compound & space group & theory & remark & mixing enthalpy (reference states: Rb and Na, both in space group Im-3m) [meV atom⁻¹] \\
\hline
NaRb & No. 221 & DFT (LDA) & doubtful: it includes the strain energy of another functional's geometry & 23.13 \\
Na3Rb & No. 225 & PET-OMat-S (machine-learned potential) & doubtful: the cell and its end members may not have kept one structure & 42.12 \\